When RuRhP (F-43m) is calculated with SevenNet-l3i5 (machine-learned potential), the B0 is 254 GPa.
When cubic NaCdIrH6 (F-43m) is calculated with MACE-MPA-0 (machine-learned potential), the B0 is 64 GPa.
We ran PET-OMAD-S (machine-learned potential) on trigonal ordered PdTe0.25Se1.75 (P3m1) and found that its B0 is 71 GPa.
When orthorhombic ScGaAl3As5 (Imm2) is calculated with DFT (PBEsol), the B0 is 68 GPa.
We ran PET-MAD-S 1.6 (machine-learned potential) on In4HgSeTe2 (P2/m) and found that its B0 is 38 GPa.
When trigonal LaYAl2In2 (P-3m1) is calculated with r2SCAN meta-GGA, the B0 is 66 GPa.
When monoclinic ZrReSn2S8 (C2/m) is calculated with DFT (PBEsol), the B0 is 34 GPa.
When trigonal Hf2TiS4Se2 (P3m1) is calculated with SevenNet-l3i5+D3(BJ) (machine-learned potential), the B0 is 43 GPa.